Ca6Ni5O15 [P2_1] by r2SCAN+U -> magnetization M 0.00 Bohr magnetons per atom